Computed values

CdPo (F-43m) by HSE06+SOC => ratio of electrical conductivity to relaxation time at 300 K without doping 0.59 ×10¹⁸ per Ω m s, ratio of electrical conductivity to relaxation time at 600 K without doping 1.6 ×10¹⁸ per Ω m s, ratio of electrical conductivity to relaxation time at 900 K without doping 2.8 ×10¹⁸ per Ω m s